Within GGA-PBEsol, MnHg3Se4 (space group P-43m) (+1% biaxial strain in the (111) plane, other dimensions held) is found to have a net magnetic moment of 0.62 μB per atom.

PdCrTe4 (space group #10) was studied in rev-vdW-DF2, where its net magnetic moment equals 0.45 μB per atom.

Within DFT-LDA, CrAs2 (space group #58) (moments aligned in the same direction) is found to have a net magnetic moment of 0.66 μB per atom.

VAg5 (space group #10) was studied in GGA-PBEsol, where its net magnetic moment equals 0.00 μB per atom.

Within HSE06 hybrid DFT, WCr2PtC (space group #123) (fixed WCr2PtN cell) is found to have a net magnetic moment of 0.00 μB per atom.

Within EV93, Fe3Ru2Pt4Ni3 (space group #10) (remark: not the ground state) is found to have a net magnetic moment of 1.11 μB per atom.

Within HSE06 hybrid DFT, Hf3MoSe6 (space group R-3) is found to have a net magnetic moment of 0.18 μB per atom.

Within GGA-PBEsol, Fe3PtNi4 (space group #12) ((010) biaxial strain, ε_∥ = -4.5%, ε_⊥ = 0) is found to have a net magnetic moment of 1.31 μB per atom.

TaRhCo4 (space group #216) was studied in mBEEF, where its net magnetic moment equals 1.11 μB per atom.

Within DFT-LDA, BaVBr6 (space group #148) is found to have a net magnetic moment of 0.13 μB per atom.

SnMoO4 (space group #109) was studied in HSE06 hybrid DFT, where its net magnetic moment equals 0.33 μB per atom.

Within r2SCAN meta-GGA, V6AlGa (space group P-4m2) (-0.5% biaxial strain in the (001) plane) is found to have a net magnetic moment of 0.38 μB per atom.

Re3Fe (space group #194) was studied in GGA-PBEsol (remark: doubtful), where its net magnetic moment equals 0.11 μB per atom.

Within DFT-LDA, Mn2C (space group #140) is found to have a net magnetic moment of 0.00 μB per atom.

CrIr7 (space group #225) (under biaxial strain of -1.5% in the (111) plane) was studied in HSE06 hybrid DFT, where its net magnetic moment equals 0.18 μB per atom.

CoF2 (space group #205) (moments aligned in the same direction) was studied in r2SCAN meta-GGA, where its net magnetic moment equals 1.00 μB per atom.